Calculated properties

We ran r2SCAN+rVV10 shifted to the HSE06 gap on Rb2PdPt2S4 (Fmmm) and found that its static refractive index n(0) is 2.54, its electronic dielectric constant is 6.44, its real refractive index (589 nm) is 2.80, its Δn (long-wavelength limit) is 0.071, its Δn(589 nm) is 0.172 and its threshold energy for direct absorption of 1 per micrometer is 1.83 eV. We ran r2SCAN meta-GGA on tetragonal Ra2CuScO4 (P4/mmm, #123) and found that its occupation n_3d per Cu atom is 9.5, its occupied Cu 3d band center relative to the valence band maximum is -1.73 eV, its occupation n_3d per Sc atom is 1.3, its occupied Sc 3d band center relative to the valence band maximum is -2.71 eV, its occupation n_2p per O atom is 5.2 and its occupied O 2p band center relative to the valence band maximum is -2.26 eV. We ran r2SCAN meta-GGA on tetragonal ZrPtCu (I4mm, #107) and found that its average Bader charge of Zr is 1.76 e, its average Bader charge of Pt is -1.43 e and its average Bader charge of Cu is -0.32 e. When rhombohedral Y2PtAl3 (R-3m, #166) is calculated with r2SCAN meta-GGA, the hyperbolic window width is 0.00 eV and the absorptive part ε_2 of the interband dielectric function averaged from 800 to 2500 nm is 43. When hexagonal Pt4Sn5 (P6_3/mmc, #194) is calculated with r2SCAN meta-GGA, the occupation n_5d per Pt atom is 9.0, the occupied Pt 5d band centre relative to E_F is -3.83 eV, the occupation n_5s per Sn atom is 1.5, the occupied Sn 5s band centre relative to E_F is -7.64 eV, the occupation n_5p per Sn atom is 2.5 and the occupied Sn 5p band centre relative to E_F is -3.91 eV. We ran r2SCAN+rVV10 on orthorhombic Ba2CdBiSb (Cmc2_1, #36) and found that its average Bader charge of Ba is 1.28 e, its average Bader charge of Cd is 0.10 e, its average Bader charge of Bi is -1.33 e and its average Bader charge of Sb is -1.34 e. When orthorhombic CoPd2Pt5 (Fmmm, #69) is calculated with r2SCAN meta-GGA, the Co spin moment magnitude (with SOC) is 2.32 μ_B, the Pd spin moment magnitude (with SOC) is 0.22 μ_B, the Pt spin moment magnitude (with SOC) is 0.29 μ_B and the total spin magnetic moment with spin-orbit coupling is 4.06 μB per formula unit. When Y2Pd4Ga3Sn (P-4m2) is calculated with r2SCAN meta-GGA, the DOS(E_F) is 0.52 per eV per atom. We ran r2SCAN meta-GGA on Sc5CuAg4 (P4/mmm) and found that its unscreened Drude ħω_p is 4.92 eV, its minimum unscreened plasma energy over polarizations is 4.63 eV, its energy of the lowest plasmon mode is 11.34 eV, its −ε_1/ε_2 at 633 nm is 0.35, its solar absorptivity of the opaque material is 41 % and its luminous transmittance of a 10 nm thick film is 53 %. We ran r2SCAN meta-GGA on TaMo4 (I4/mmm) and found that its volume-normalised absorption cross-section of a small spherical particle in water over 400–700 nm is 9.7 μm²/μm³ and its volume-normalised absorption cross-section of a small spherical particle in water over 700–1350 nm is 3.7 μm²/μm³. When CePd6Bi (P4/mmm) is calculated with r2SCAN meta-GGA, the unscreened Drude ħω_p is 3.02 eV, the minimum unscreened plasma energy over polarizations is 1.94 eV, the energy of the lowest plasmon mode is 21.34 eV, the solar absorptivity of the opaque material is 44 %, the luminous transmittance of a 10 nm thick film is 20 % and the hyperbolic window width is 0.00 eV. We ran r2SCAN meta-GGA on triclinic Ba2HgCrO6 (P-1, #2) and found that its E_above_hull is 17 meV atom⁻¹, its cohesive energy (E_coh) is 4.75 eV/atom, its mass density is 5.64 g/cm3 and its DFT+SOC formation energy is -2.249 eV/atom.